First-principles data

A Ga atom (bonded to 5 O at 1.85 to 2.07 Å) in amorphous In-Ga-Zn oxide (In:Ga:Zn = 3:2:1) (defect-free, quenched sample 7) was studied in HSE06 on r²SCAN geometries (remark: such values missed their lab check; a learned potential made the glass), where its ⁷¹Ga quadrupolar coupling constant C_Q equals -28.0 MHz.

Within optB88-vdW//rev-vdW-DF2, the elementary step Al(CH₃O)(CH₃)₂* → Al(CH₃)₂* + CH₃O* on the Al-terminated D0₂₃-ZrAl₃(110) slab (remark: the same calculation in rev-vdW-DF2 missed its lab check) is found to have a forward activation barrier from the adsorbed reactant of 0.56 eV and a saddle-point energy with respect to the gaseous reactant of -1.38 eV.

Within DFT-PBEsol, rutile-structured TiO₂ with 2 indium substituted for titanium and 1 missing oxygen atom per 24 formula units (lowest in energy of the configurations sampled, zero-stress P1 structure, undistorted rutile axes a ≤ b, monodomain at 0 K with strain held fixed) (remark: the same calculation in r2SCAN+rVV10 missed its lab check; the rutile cell can't hold a distortion that may lower it; a very soft mode makes the permittivity uncertain along one axis; the cell is polar, so this may be a frozen ferroelectric's response; undoped rutile TiO2 comes out much too soft) is found to have a lowest principal static k-value of 109, a middle eigenvalue of the static dielectric tensor of 216 and a largest principal component of the total (electronic + ionic) static dielectric tensor of 640.

Within r²SCAN+rVV10, Co/Cu(100) (single Co adatom, 0.25 ML N) (remark: this method missed its lab check on metal adatoms; the added element's arrangement is assumed; one such structure, met by chance) is found to have an adsorption energy relative to the gas-phase atom after incorporation into or restructuring of the surface of -3.498 eV.

the reaction Al(CH3)* → Al* + CH3* on Rh(100) was studied in optB88-vdW//rev-vdW-DF2 (remark: this method puts whole depositions too far uphill), where its reaction energy relative to isolated adsorbed species, without coadsorbate interactions equals 0.31 eV.

Within DFT (r2SCAN), the C_Ge–N_Ge pair in diamond-cubic germanium (at the measured lattice, charge -3, C1 symmetry, local vibrational mode: the 2nd highest of 5, an asymmetric Ge-C-Ge stretch) is found to have a harmonic wavenumber of 599 cm-1, an ω_harm (64-site cell, 1 k-point) of 590 cm-1, a harmonic vibrational frequency with the defect's ¹⁴N replaced by ¹⁵N of 598 cm-1 and a harmonic vibrational wavenumber after ¹²C → ¹³C isotopic substitution of the defect's C of 579 cm-1.

Within DFT (r2SCAN), an O vacancy near the interface of SiO2 on Si0.75Ge0.25(001) strained to Si (5.6 Å into the amorphous SiO2 from interface 1, at a site bonded to 2 Si) (remark: one site in one model; shallow levels aren't counted) is found to have a stable charge state across the Si₀.₇₅Ge₀.₂₅ band gap of 0.00 e.

Within HSEsol, the Sr_La–Hᵢ pair in rhombohedral LAO (space group R3̄c) (energetically preferred configuration in each charge state) (remark: not checked against measurements) is found to have a (+/0) CTL above the VBM of 0.09 eV.

Within DFT (r2SCAN), a Ga atom (neighbours O at 1.87, 1.96, 2.03 and 2.04 Å; H at 1.58 Å; nearest metal Zn at 2.93 Å; 1.58 Å from the defect) at an O vacancy holding two H (charge +2; as one H on metal and a hydroxyl; the missing O was bonded to 1 In and 2 Ga; nearest metals Ga at 1.9 Å, Ga at 2.2 Å, In at 2.8 Å, In at 3.4 Å and In at 3.5 Å) in In-Ga-Zn oxide (amorphous, 3:1:1 metal atomic ratio) (remark: not checked against measurements; a learned potential made the glass; without the cell's charged background, about 0.2 eV higher per unit of positive charge; with the core hole its sign may differ) is found to have a Ga 1s BE shift (initial state only) vs. mean Ga BE of the defect-free film of -0.15 eV and an initial-state ΔBE(Ga 1s) vs. the same atom without the defect of 0.11 eV.

Within G0W0@ωB97X-D3(BJ)//ωB97X-D3(BJ), gaseous AsH(CF3) (name: hydrido(trifluoromethyl)arsenic) (remark: not checked against measurements) is found to have an ionization energy of occupied level 7, counted from the highest, degenerate levels grouped of 16.9 eV, an ionization energy of occupied level 8, counted from the highest, degenerate levels grouped of 18.1 eV, an ionization energy of occupied level 9, counted from the highest, degenerate levels grouped of 20.1 eV, an ionization energy of occupied level 10, counted from the highest, degenerate levels grouped of 21.1 eV, an ionization energy of occupied level 11, counted from the highest, degenerate levels grouped of 21.6 eV and an ionization energy of occupied level 12, counted from the highest, degenerate levels grouped of 23.6 eV.

Within r²SCAN+rVV10, the band of the bend of OH bonded to two Al (mixed with the Mo-F stretch of F bonded to Mo; the 4th highest in wavenumber of 4 such; one mode per cell) at the reacting site before the step O-H* + O-MoF5* → (O)2MoF4* + HF (earlier: MoF6 binds at O-H and loses F as HF) on hydroxylated α-Al₂O₃(0001) (15.3 bridging OH/nm²) (cell covering 1.4 square nanometres) (remark: less sure, as it couples to atoms that were held) is found to have a fraction of the band's vibrational character from the assigned motion of 57 %.

Rh_Si in beta-silicon carbide (3C, charge state 0, S = 1/2, approx. C_3v symmetry) was studied in PBEsol on HSE06 geometries, where its total carbon spin population equals 0.39 electrons, its total rhodium spin population equals 0.13 electrons and its total silicon spin population equals 0.48 electrons.